Benchmark for cubic diamond (C)

Density
- calculated, DFT (LDA): 3.619 g/cm³
- calculated, r2SCAN+rVV10: 3.54 g/cm³
- calculated, rev-vdW-DF2: 3.51 g/cm³
- calculated, DFT-HSE06: 3.58 g/cm³
- calculated, r2SCAN+D3: 3.56 g/cm³
- calculated, DFT-PBEsol: 3.551 g/cm³
- calculated, DFT-r2SCAN: 3.536 g/cm³
- calculated, DFT-PBE: 3.502 g/cm³
- calculated, rVV10: 3.465 g/cm³
- experiment: 3.52 g/cm³ (diamond, 300 K)

Static dielectric constant
- calculated, r2SCAN+D3(BJ)-ATM: 5.772
- calculated, RPBE: 5.9
- calculated, PBEsol+D3(BJ): 5.828
- calculated, DFT-PBE: 5.85
- calculated, r2SCAN+rVV10: 5.78
- calculated, DFT-PBEsol: 5.868
- calculated, HSEsol: 5.57
- calculated, DFT (LDA): 5.765
- calculated, DFT-HSE06: 5.58
- calculated, BLYP: 5.77
- calculated, DFT-r2SCAN: 5.779
- calculated, PBE0: 5.54
- calculated, PBE+D4: 5.832
- calculated, r2SCAN0: 5.53
- experiment: 5.7 (diamond, CVD)
- experiment: 5.5 (diamond, undoped)

Pressure slope of the gap
- calculated, DFT-r2SCAN: 5.2 meV/GPa
- experiment: 5 meV/GPa (diamond, single crystal, indirect gap, natural diamond)